transition-state theory on r2SCAN+rVV10 run on amorphous TiO2 with 4.1 OH per nm², reaction O-H* + Ru(EtCp)2 → O-Ru(EtCp)* + EtCpH (Ru(EtCp)2 = bis(ethylcyclopentadienyl)ruthenium) at a full inhibitor layer of butanethiol (bound by BuSH + OH* → C4H9S* + H2O; 2.7 per nm²), less one molecule per cell,, 1.46 nm² cell, gas at 10 Pa (remark: not checked against measurements; one patch of a glass that a learned potential made; with estimated vibrations) finished: lg(r_net / s⁻¹) per site, competing pathways excluded, T = 150 °C = -18.0, lg(r_net / s⁻¹) per site, competing pathways excluded, T = 250 °C = -14.9, lg(r_net / s⁻¹) per site, competing pathways excluded, T = 350 °C = -12.7
transition-state theory on ωB97M-V//r2SCAN+rVV10 run on a-SiO2 (4.1 OH/nm²), reaction O-H* + Hf(MeCp)2Me(OMe) → O-Hf(MeCp)2Me* + MeOH (Hf(MeCp)2Me(OMe) = methoxo(methyl)bis(methylcyclopentadienyl)hafnium) at a full inhibitor layer of trimethoxy(propyl)silane (bound by Si(nPr)(OMe)3 + H* → SiC5H13O2* + CH4O; 2.8 per nm²), less one molecule per cell,, A = 1.45 nm², P = 10 Pa (remark: not checked against measurements; a spectator ligand has slipped on or left its metal; one patch of a glass that a learned potential made; the slab has a lower form; with estimated vibrations) finished: lg(r_net / s⁻¹) per site, competing pathways excluded, T = 150 °C = -2.4, lg(r_net / s⁻¹) per site, competing pathways excluded, T = 250 °C = -2.9, lg(r_net / s⁻¹) per site, competing pathways excluded, T = 350 °C = -3.2
transition-state theory on r2SCAN+rVV10 run on chlorinated (-111) surface of monoclinic HfO2 with terminal and bridging Cl coverages of 2.3 and 6.9 nm⁻², respectively, reaction Cl* + BuSH → SBu* + HCl (BuSH = butanethiol), A = 1.31 nm², P = 10 Pa (remark: this method missed its lab check on sticking probabilities; includes the strain of a crowded layer) finished: lg(r_net / s⁻¹) per site, competing pathways excluded, T = 150 °C = -16.2, lg(r_net / s⁻¹) per site, competing pathways excluded, T = 250 °C = -13.5, lg(r_net / s⁻¹) per site, competing pathways excluded, T = 350 °C = -11.6, lg(r_net / s⁻¹) per site, competing pathways excluded, T = 450 °C = -10.2
transition-state theory on optB88-vdW//r2SCAN+rVV10 run on a-Al2O3 (7.2 OH/nm²), reaction C5H9O2* + H2 → tBuCOOH + H* at a full inhibitor layer of pivalic acid (bound by tBuCOOH + OH* → C5H9O2* + H2O; 3.6 per nm²), A = 1.11 nm², P = 10 Pa (remark: r2SCAN+rVV10 missed its lab check on layers' densities and losses; a higher saddle may lie on the way; one patch of a glass that a learned potential made; the loss may only thin the layer; the slab has a lower form) finished: lg(r_net / s⁻¹) per site, competing pathways excluded, T = 150 °C = -21.1, lg(r_net / s⁻¹) per site, competing pathways excluded, T = 250 °C = -15.4, lg(r_net / s⁻¹) per site, competing pathways excluded, T = 350 °C = -11.7, lg(r_net / s⁻¹) per site, competing pathways excluded, T = 450 °C = -9.0
transition-state theory on optB88-vdW//r2SCAN+rVV10 run on bare Ru(10-10), reaction BuSH → SBu* + H* (by S-H scission; BuSH = butanethiol), 0.92 nm² cell, gas at 10 Pa (remark: r2SCAN+rVV10 missed its lab check on sticking probabilities; an upper limit; its electronic state is in doubt; no saddle was found; r2SCAN+rVV10's magnetism here may be an artefact) finished: lg(r_net / s⁻¹) per site, competing pathways excluded, T = 150 °C = 4.4, lg(r_net / s⁻¹) per site, competing pathways excluded, T = 250 °C = 4.4, lg(r_net / s⁻¹) per site, competing pathways excluded, T = 350 °C = 4.3, lg(r_net / s⁻¹) per site, competing pathways excluded, T = 450 °C = 4.3
transition-state theory on rev-vdW-DF2//r2SCAN+rVV10 run on clean W(110), reaction [C4H7O]* + Mo(CO)6 → [C4H7O]Mo(CO)5* + CO at a full inhibitor layer of butanal (bound by butanal → C4H7O* + ½ H2; 4.0 per nm²), A = 1.48 nm², P = 10 Pa (remark: not checked against measurements; from a constrained structure, not a true saddle; the separated products may be too high; with estimated vibrations) finished: lg(r_net / s⁻¹) per site, competing pathways excluded, T = 150 °C = -23.3, lg(r_net / s⁻¹) per site, competing pathways excluded, T = 250 °C = -19.3, lg(r_net / s⁻¹) per site, competing pathways excluded, T = 350 °C = -16.6
transition-state theory on r2SCAN+rVV10 run on bare Cu(111), reaction Ru(EtCp)2 → Ru(EtCp)* + EtCp* (Ru(EtCp)2 = bis(ethylcyclopentadienyl)ruthenium) at a full inhibitor layer of butylamine (bound by BuNH2 → C4H10N* + ½ H2; 6.1 per nm²), less one molecule per cell,, 1.48 nm² cell, gas at 10 Pa (remark: not checked against measurements; from a constrained structure, not a true saddle; the final products' energy is unknown; the inhibitors move aside, over an unknown barrier; with estimated vibrations) finished: lg(r_net / s⁻¹) per site, competing pathways excluded, T = 150 °C = -65.0, lg(r_net / s⁻¹) per site, competing pathways excluded, T = 250 °C = -52.7, lg(r_net / s⁻¹) per site, competing pathways excluded, T = 350 °C = -44.3
transition-state theory on rev-vdW-DF2//r2SCAN+rVV10 run on amorphous InGaZnO4 with 6.9 OH per nm², reaction [C4H9S]* + Ru(EtCp)2 → EtCp* + [C4H9S]Ru(EtCp) (Ru(EtCp)2 = bis(ethylcyclopentadienyl)ruthenium) at a full inhibitor layer of butanethiol (bound by BuSH + OH* → C4H9S* + H2O; 5.2 per nm²), 1.16 nm² cell, gas at 10 Pa (remark: not checked against measurements; from a constrained structure, not a true saddle; one patch of a glass that a learned potential made; the final products' energy is unknown; the slab has a lower form; with estimated vibrations) finished: lg(r_net / s⁻¹) per site, competing pathways excluded, T = 150 °C = -34.5, lg(r_net / s⁻¹) per site, competing pathways excluded, T = 250 °C = -28.2, lg(r_net / s⁻¹) per site, competing pathways excluded, T = 350 °C = -24.0
transition-state theory on optB88-vdW//r2SCAN+rVV10 run on amorphous Si2N2O surface model with NH2, OH and NH groups at respective areal densities of 1.7, 3.4 and 3.4 nm⁻², reaction O-H* + PH3 → O-PH2* + H2, A = 1.18 nm², P = 10 Pa (remark: r2SCAN+rVV10 missed its lab check on sticking probabilities; its edge-sharing tetrahedra may be unusually reactive; one patch of a glass that a learned potential made; the slab has a lower form; with estimated vibrations) finished: lg(r_net / s⁻¹) per site, competing pathways excluded, T = 150 °C = -25.9, lg(r_net / s⁻¹) per site, competing pathways excluded, T = 250 °C = -20.7, lg(r_net / s⁻¹) per site, competing pathways excluded, T = 350 °C = -17.2, lg(r_net / s⁻¹) per site, competing pathways excluded, T = 450 °C = -14.6
transition-state theory on r2SCAN+rVV10 run on bare Mo(110), reaction MeSH → CH3S* + H* (MeSH = methanethiol), 1.12 nm² cell, gas at 10 Pa (remark: this method missed its lab check on sticking probabilities; an upper limit; no saddle was found) finished: lg(r_net / s⁻¹) per site, competing pathways excluded, T = 150 °C = 4.6, lg(r_net / s⁻¹) per site, competing pathways excluded, T = 250 °C = 4.5, lg(r_net / s⁻¹) per site, competing pathways excluded, T = 350 °C = 4.5, lg(r_net / s⁻¹) per site, competing pathways excluded, T = 450 °C = 4.5
transition-state theory on r2SCAN+rVV10 run on amorphous Si3N4 with 4.3 NH2 and 4.3 NH per nm², reaction [C4H7O2]* + HfCp(NMe2)3 → NMe2* + [C4H7O2]Hf(C5H5)(NMe2)2 (HfCp(NMe2)3 = (cyclopentadienyl)tris(dimethylamido)hafnium) at a full inhibitor layer of butanoic acid (bound by nPrCOOH + NH2* → C4H7O2* + NH3; 4.3 per nm²), 1.16 nm² cell, gas at 10 Pa (remark: not checked against measurements; from a constrained structure, not a true saddle; its edge-sharing tetrahedra may be unusually reactive; one patch of a glass that a learned potential made; the final products' energy is unknown; the slab has a lower form; with estimated vibrations) finished: lg(r_net / s⁻¹) per site, competing pathways excluded, T = 150 °C = -74.2, lg(r_net / s⁻¹) per site, competing pathways excluded, T = 250 °C = -60.9, lg(r_net / s⁻¹) per site, competing pathways excluded, T = 350 °C = -51.8
transition-state theory on ωB97M-V//r2SCAN+rVV10 run on amorphous Ta2O5 with 4.7 OH per nm², reaction O-[C3H9Si]* + HfCl4 → O-HfCl3* + [C3H9Si]Cl at a full inhibitor layer of (dimethylamino)trimethylsilane (bound by SiMe3(NMe2) + H* → SiC3H9* + C2H7N; 3.9 per nm²), less one molecule per cell,, 1.27 nm² cell, gas at 10 Pa (remark: not checked against measurements; one patch of a glass that a learned potential made; the slab has a lower form; with estimated vibrations) finished: lg(r_net / s⁻¹) per site, competing pathways excluded, T = 150 °C = -12.4, lg(r_net / s⁻¹) per site, competing pathways excluded, T = 250 °C = -10.1, lg(r_net / s⁻¹) per site, competing pathways excluded, T = 350 °C = -8.6
transition-state theory on optB88-vdW//r2SCAN+rVV10 run on Cu native-oxide surrogate, Cu2O(100) with 5.6 bridging OH per square nanometer, reaction [C4H12NSi]* + Ru(tmm)(CO)3 → [C4H12NSi]Ru(tmm)(CO)2* + CO (Ru(tmm)(CO)3 = tricarbonyl(trimethylenemethane)ruthenium) at a full inhibitor layer of bis(dimethylamino)dimethylsilane (bound by SiMe2(NMe2)2 + H* → SiC4H12N* + C2H7N; 1.4 per nm²), A = 1.43 nm², P = 10 Pa (remark: not checked against measurements; an unconfirmed saddle; with estimated vibrations) finished: lg(r_net / s⁻¹) per site, competing pathways excluded, T = 150 °C = -18.0, lg(r_net / s⁻¹) per site, competing pathways excluded, T = 250 °C = -14.8, lg(r_net / s⁻¹) per site, competing pathways excluded, T = 350 °C = -12.6
transition-state theory on rev-vdW-DF2//r2SCAN+rVV10 run on bare TiN(100), reaction Zr(NMe2)4 → C8H23N4Zr* + H* (by C-H scission, with the H going to the surface's N; Zr(NMe2)4 = tetrakis(dimethylamido)zirconium), 1.16 nm² cell, gas at 10 Pa (remark: this method missed its lab check on sticking probabilities; the product can fall back, so it assumes a further step that takes 1 s; with estimated vibrations) finished: lg(r_net / s⁻¹) per site, competing pathways excluded, T = 150 °C = -14.3, lg(r_net / s⁻¹) per site, competing pathways excluded, T = 250 °C = -11.8, lg(r_net / s⁻¹) per site, competing pathways excluded, T = 350 °C = -10.2, lg(r_net / s⁻¹) per site, competing pathways excluded, T = 450 °C = -10.9
transition-state theory on ωB97M-V//r2SCAN+rVV10 run on Si(100)-(2×1), with one H on each dimer atom, reaction [C4H9O3P]H* + HfCl4 → [C4H9O3P]HfCl3* + HCl at a full inhibitor layer of butylphosphonic acid (bound by BuPO3H2 + H* → PC4H10O3* + H2; 5.1 per nm²), 1.18 nm² cell, gas at 10 Pa (remark: not checked against measurements; a chelated product may be lower; from a constrained structure, not a true saddle; the products lie above the transition state; with estimated vibrations) finished: lg(r_net / s⁻¹) per site, competing pathways excluded, T = 150 °C = -16.3, lg(r_net / s⁻¹) per site, competing pathways excluded, T = 250 °C = -12.8, lg(r_net / s⁻¹) per site, competing pathways excluded, T = 350 °C = -10.5